Computed values

| compound | symmetry | system | functional | result |
|---|---|---|---|---|
| Bi2Hg4TaF12 (bismuth mercury tantalum fluoride) | P1 | wavelength: 633, thickness: 10 | r2SCAN+rVV10 | minimum plasma energy over polarizations 0.00 eV; second-highest principal plasma energy divided by the highest 0.51; photon-energy span of the optically clear window above the lowest-lying plasmon mode 2.29 eV; reflectance (633 nm) 45 %; localised surface plasmon Q factor (−ε1/ε2) for 633 nm light 0.16; CIELAB lightness 72 |
| ordered Ga0.5Al1.5O3 | Cm | - | HSE06 | ΔEf -2.83 eV/atom |
| ordered Sn0.25Ge0.5Si0.25 | I-42d | (001) surface plane | r2SCAN | γ_surf 1.07 J/m^2 |
| CuNb3O8 (copper niobium oxide) | P-1 | temperature: 300 | r2SCAN | maximum directional lattice thermal conductivity at 300 K from the Boltzmann transport equation with r2SCAN 7.98 W/(m·K); κL (avg., isotopically pure, 300 K, r2SCAN-BTE) 5.75 W/(m·K); τ_4ph⁻¹/τ_tot⁻¹ for heat-carrying modes (r2SCAN-BTE, T = 300 K) 10.3 %; mean free path above which phonons carry half of the heat at 300 K (Boltzmann transport, r²SCAN) 12.2 nm; lattice contribution to the thermal conductivity along a at 300 K (Boltzmann transport, r2SCAN functional) 7.15 W/(m·K); BTE-calculated b-direction phonon thermal conductivity κph at 300 K in r2SCAN 7.39 W/(m·K) |